Calculated properties

Fe_Ti–V_O defect dipole at a (110) 180° ferroelectric domain wall in tetragonal PbTiO<sub>3</sub>, a, b matched to SrTiO<sub>3</sub>, Q = +1 e, positions (0.5, 0.5, 0.5) and (0.5, 0.5, 0) relative to the paraelectric parent cell, defect density 1 per 91 Å² of wall
functional: PBEsol on r²SCAN+rVV10 geometries
remark: not checked against measurements; the wall slides freely from some places; uncorrected for its images' field, which can attract the wall
binding energy to the wall (positive if they attract): 0.169 eV

nitrogen vacancy point defect sitting on the 180° wall between polar domains, wall plane (11-20), in GaN with the wurtzite (B4) structure, defect in the +1 charge state, armchair inversion domain wall, 1 defect/114 Å² of wall
functional: r²SCAN on r²SCAN+rVV10 geometries
remark: not checked against measurements; uncorrected for its images' field, which can attract the wall
binding energy to the wall (positive if they attract): 0.298 eV
size of its energy difference between the two domains: 0.000 eV

La in place of Hf at the 180° domain wall on (010) in polar orthorhombic (Pca21) HfO2, with the tetragonal pattern kept and the polar layers in register, at +1% biaxial strain across the polar axis, charge -1, defect at (0, 0, 0) of the non-polar parent's cell, one defect per 53 Å² of wall
functional: HSE06 on r²SCAN+rVV10 geometries
remark: not checked against measurements; uncorrected for its images' field, which can attract the wall
binding energy to the wall (positive if they attract): 0.187 eV
size of its energy difference between the two domains: 0.001 eV

Ti_Al substitutional defect at the 180° DW on (10-10) in wz-AlN, IDB* zigzag wall, q = +1, 185 Å² of wall per defect
functional: PBEsol on r²SCAN+rVV10 geometries
remark: not checked against measurements; uncorrected for its images' field, which can attract the wall
binding energy to the wall (positive if they attract): 0.072 eV
size of its energy difference between the two domains: 0.000 eV